[r2SCAN+D3(BJ)] rhombohedral Ta2V3Mo (R-3m), neutral interstitial N (N_i), supercell size: 24 atoms, reference: pure elements: defect formation energy = -0.89 eV